Computed values

Calculations on LaPtCuGa2 [P4/nmm, #129] with DFT (r2SCAN) yield a mean Bader basin volume (La) of 21.6 Å³, a mean Bader basin volume (Pt) of 25.4 Å³, a mean Bader basin volume (Cu) of 16.7 Å³ and a mean Bader basin volume (Ga) of 15.8 Å³.
Calculations on GaPSe4 [C2/c, #15] with r2SCAN+rVV10 yield a mean Bader basin volume (Ga) of 14.3 Å³, a mean Bader basin volume (P) of 15.2 Å³ and a mean Bader basin volume (Se) of 34.5 Å³.
Calculations on LiSn3Cl7 [C222_1, #20] with r2SCAN+rVV10 yield a mean Bader basin volume (Li) of 3.7 Å³, a mean Bader basin volume (Sn) of 24.5 Å³ and a mean Bader basin volume (Cl) of 32.1 Å³.
Calculations on VPt8Zn2 [C2/m] with DFT (r2SCAN) yield a mean Bader basin volume (V) of 9.1 Å³, a mean Bader basin volume (Pt) of 16.7 Å³ and a mean Bader basin volume (Zn) of 10.2 Å³.
Calculations on Ca8Bi5As [I-4, #82] with r2SCAN+rVV10 yield a mean Bader basin volume (Ca) of 15.6 Å³, a mean Bader basin volume (Bi) of 51.5 Å³ and a mean Bader basin volume (As) of 43.7 Å³.
Calculations on Ca4Mg [I4/m, #87] with DFT (r2SCAN) yield a mean Bader basin volume (Ca) of 27.0 Å³ and a mean Bader basin volume (Mg) of 85.5 Å³.
Calculations on YHfPd6 [P4/mmm, #123] with DFT (r2SCAN) yield a mean Bader basin volume (Y) of 13.2 Å³, a mean Bader basin volume (Hf) of 12.4 Å³ and a mean Bader basin volume (Pd) of 17.6 Å³.
With DFT (r2SCAN), we obtain for YSc2Mg2 [Cmcm, #63] a mean Bader basin volume (Y) of 23.9 Å³, a mean Bader basin volume (Sc) of 21.5 Å³ and a mean Bader basin volume (Mg) of 29.0 Å³.
With DFT (r2SCAN), we obtain for Pt6Cu5B [Immm, #71] a mean Bader basin volume (Pt) of 16.5 Å³, a mean Bader basin volume (Cu) of 10.1 Å³ and a mean Bader basin volume (B) of 6.7 Å³.
Calculations on CoTi6N4 [Cmcm, #63] with DFT (r2SCAN) yield a mean Bader basin volume (Co) of 19.7 Å³, a mean Bader basin volume (Ti) of 9.0 Å³ and a mean Bader basin volume (N) of 11.4 Å³.
With DFT (r2SCAN), we obtain for Mg6HgCd2 [P-62m, #189] a mean Bader basin volume (Mg) of 8.5 Å³, a mean Bader basin volume (Hg) of 47.9 Å³ and a mean Bader basin volume (Cd) of 46.5 Å³.
Calculations on ordered In0.25Ga0.75N [P3m1, #156] with DFT (r2SCAN) yield a mean Bader basin volume (In) of 14.1 Å³, a mean Bader basin volume (Ga) of 9.6 Å³ and a mean Bader basin volume (N) of 14.0 Å³.
Calculations on MnNi6Ir2 [P-1] with DFT (r2SCAN) yield a mean Bader basin volume (Mn) of 9.6 Å³, a mean Bader basin volume (Ni) of 10.7 Å³ and a mean Bader basin volume (Ir) of 16.2 Å³.
With DFT (r2SCAN), we obtain for La3Ga4Al4 [Immm, #71] a mean Bader basin volume (La) of 24.0 Å³, a mean Bader basin volume (Ga) of 28.4 Å³ and a mean Bader basin volume (Al) of 15.3 Å³.
With r2SCAN+rVV10, we obtain for Sr2CaSnN [P4/mmm] a mean Bader basin volume (Sr) of 20.2 Å³, a mean Bader basin volume (Ca) of 15.5 Å³, a mean Bader basin volume (Sn) of 56.2 Å³ and a mean Bader basin volume (N) of 20.9 Å³.
Calculations on RbCmS4 [P4/nbm, #125] with r2SCAN+rVV10 yield a mean Bader basin volume (Rb) of 27.8 Å³, a mean Bader basin volume (Cm) of 18.7 Å³ and a mean Bader basin volume (S) of 25.3 Å³.